DFT results

| crystal | system | theory | remark | result |
|---|---|---|---|---|
| gaseous Sc(OH) | name: hydroxoscandium | ωB97M-V//ωB97X-D3(BJ) | not checked against measurements; unsure, as CCSD(T) disagrees; spin-contaminated | adiabatic IP 6.17 eV |
| gaseous Co(acac)3 | name: tris(acetylacetonato)cobalt | B2GP-PLYP-D3(BJ)//ωB97X-D3(BJ) | not checked against measurements; spin-contaminated | adiabatic IP 7.62 eV |
| gaseous Sn(O)Me2 | name: dimethyloxotin | r²SCAN-D4//ωB97X-D3(BJ) | not checked against measurements; the ion is at best metastable | adiabatic IP 8.12 eV |
| gaseous WO(NH2) | name: amidooxotungsten | B2GP-PLYP-D3(BJ)//ωB97X-D3(BJ) | not checked against measurements; a ground state's spin is unsure | adiabatic IP 7.54 eV; adiabatic electron affinity (EA_a) 1.24 eV; vertical photodetachment energy of the anion 1.28 eV |
| gaseous H3PO4 | name: phosphoric acid | B2GP-PLYP-D3(BJ)//ωB97X-D3(BJ) | not checked against measurements | adiabatic IP 10.54 eV |
| gaseous iPr | name: isopropyl radical | ωB97M-V//ωB97X-D3(BJ) | - | adiabatic IP 7.24 eV |
| gaseous Co(NMe2) | name: (dimethylamido)cobalt | PBE0-D3(BJ)//ωB97X-D3(BJ) | not checked against measurements; a ground state's spin is unsure; an electronic state is unsure | adiabatic IP 6.60 eV; vertical first electron affinity 0.80 eV; adiabatic electron affinity (EA_a) 0.94 eV |
| gaseous RhH | name: rhodium monohydride | B2GP-PLYP-D3(BJ)//ωB97X-D3(BJ) | not checked against measurements | adiabatic IP 8.47 eV |
| gaseous SnH2(NHMe) | name: dihydrido(methylamido)tin | ωB97M-V//ωB97X-D3(BJ) | not checked against measurements | adiabatic IP 6.73 eV |
| gaseous NI3 | name: nitrogen triiodide | PBE0-D3(BJ)//ωB97X-D3(BJ) | not checked against measurements | adiabatic IP 8.11 eV; vertical first electron affinity 2.24 eV; adiabatic electron affinity (EA_a) 2.78 eV; vertical photodetachment energy of the anion 2.81 eV |
| gaseous NiCl2(thf) | name: dichloro(tetrahydrofuran)nickel | ωB97M-V//ωB97X-D3(BJ) | not checked against measurements; DFT may falsely share the charge between the ion's pieces | adiabatic IP (cation fragments into a weakly bound complex) 8.56 eV |
| gaseous GeOBr2 | name: dibromooxogermanium | r²SCAN-D4//ωB97X-D3(BJ) | not checked against measurements | adiabatic IP 9.94 eV; vertical first electron affinity 1.36 eV; adiabatic electron affinity (EA_a) 2.74 eV; vertical photodetachment energy of the anion 3.68 eV |
| gaseous Ru(CO)(CNMe) | name: carbonyl(methyl isocyanide)ruthenium | ωB97M-V//ωB97X-D3(BJ) | not checked against measurements; unsure, as CCSD(T) disagrees; a ground state's spin is unsure | adiabatic IP 6.08 eV |
| gaseous WFCl | name: chlorofluorotungsten | PBE0-D3(BJ)//ωB97X-D3(BJ) | not checked against measurements; a ground state's spin is unsure | adiabatic IP 8.06 eV; vertical first electron affinity 1.29 eV; adiabatic electron affinity (EA_a) 1.63 eV; vertical photodetachment energy of the anion 1.74 eV |
| gaseous HfO2 | name: hafnium dioxide | r²SCAN-D4//ωB97X-D3(BJ) | - | adiabatic IP 8.91 eV |
| gaseous LaBr2 | name: lanthanum dibromide | CCSD(T)//ωB97X-D3(BJ) | not checked against measurements | adiabatic IP 5.96 eV; adiabatic electron affinity (EA_a) 1.57 eV; vertical photodetachment energy of the anion 1.60 eV |
| gaseous SiCl3SiCl2SiCl2 | - | ωB97M-V//ωB97X-D3(BJ) | not checked against measurements | ionization energy (adiabatic, cation rearranged) 6.86 eV |
| gaseous PCl(OSiMe3) | name: chloro(trimethylsiloxo)phosphorus | ωB97M-V//ωB97X-D3(BJ) | not checked against measurements | adiabatic IP 6.99 eV |
| gaseous CHClI | name: chloroiodomethyl radical | CCSD(T)//ωB97X-D3(BJ) | - | adiabatic IP 7.97 eV |
| gaseous CH2NHMe | name: methylaminomethyl radical | PBE0-D3(BJ)//ωB97X-D3(BJ) | - | adiabatic IP 5.94 eV |
| gaseous LaCl | name: lanthanum monochloride | PBE0-D3(BJ)//ωB97X-D3(BJ) | not checked against measurements; a ground state's spin is unsure | adiabatic IP 5.66 eV; vertical first electron affinity 0.89 eV; adiabatic electron affinity (EA_a) 0.94 eV |
| gaseous BHMe | name: hydrido(methyl)boron | ωB97M-V//ωB97X-D3(BJ) | - | adiabatic IP 6.84 eV |
| gaseous CH3CH2CHNH2 | - | ωB97M-V//ωB97X-D3(BJ) | not checked against measurements | adiabatic IP 5.50 eV |
| gaseous CuCl(NCMe) | name: (acetonitrile)chlorocopper | ωB97M-V//ωB97X-D3(BJ) | not checked against measurements; unsure, as CCSD(T) disagrees; the double hybrid and the other functionals disagree | adiabatic IP 8.71 eV |